DFT results

GGA-PBEsol run on GeSi2C2Sn [P3m1] finished: electronic density of states near the Fermi level (within about 0.4 eV) = 0.119 states/eV per atom